Computed values

| Crystal | Case | Functional | Remark | Result |
|---|---|---|---|---|
| the gas-phase dissociation Mg(SMe)2 → Mg(SMe) + SMe | - | PBE0-D3(BJ)//ωB97X-D3(BJ) | not checked against measurements | 0 K bond dissociation energy 3.05 eV |
| amorphous multicomponent oxide with In, Ga and Zn cations in a mole ratio of 4:2:3 | Zn atom (bonded to 5 O; 2.55 Å from the defect) at interstitial H (charge -1; as a hydroxyl; nearest metals Zn at 2.3 Å, Zn at 2.5 Å, Zn at 2.7 Å, In at 2.7 Å and In at 2.8 Å) | DFT-r2SCAN | not checked against measurements; a learned potential made the glass; it may ionize in a larger cell; metals trap two of the electrons, and in HSE06 such forms are almost never as stable as charge +1; without the cell's charged background, about 0.2 eV higher per unit of positive charge; with the core hole its sign may differ | Zn 1s BE shift (initial state only) vs. mean Zn BE of the defect-free film -0.01 eV; defect-induced initial-state shift in the Zn 1s binding energy of the same atom 0.48 eV |